With vdW-DF-cx, we obtain for a Se-for-S substitution (3-fold site) in monoclinic Cl2CoS2 (space group C2/m, #12) (1 in 12) a computed widest gap near the Fermi level of 0.422 eV and a computed gap between filled and empty levels of 0.422 eV.
With GGA-PBEsol, we obtain for tetragonal CoFeSn4(100) (space group I422, #97) (12.6 Å film) a density of states within about 0.2 eV of the Fermi level of 0.916 states/eV per atom, a spin polarisation near the Fermi level of -43.35 % and a largest spin moment on one atom of 1.761 μB.
Calculations on orthorhombic AgAl4Au3O8 (space group Imm2, #44) with AM05 (remark: doubtful: it includes the strain energy of another functional's geometry) yield a formation energy of -1.89 eV per atom.
With GGA-PBEsol, we obtain for the (010) surface of Si2CGe (space group Cm) (5.0 Å film) a density of states within about 0.2 eV of the Fermi level of 0.283 states/eV per atom.
With r²SCAN, we obtain for a neutral Se-site vacancy (site 1 of 4) in monoclinic S4Se4SnW3 (space group Pm, #6) (24-atom cell, from the pure elements) (remark: doubtful: it includes the strain energy of another functional's geometry) a formation energy of 0.69 eV.
Calculations on the (100) surface of FePdNi (space group I4mm) (5.2 Å film) with GGA-PBEsol yield a work function of 4.64 eV.
Calculations on LuNbO6Sr2 double perovskite(010) (5.8 Å film) with GGA-PBEsol yield an ionization energy of 4.81 eV.
Calculations on the (100) surface of SrMgGe (space group Pnma) (11.6 Å film) with SevenNet-0+D3(BJ) (machine-learned potential) yield a surface energy of 0.96 J/m².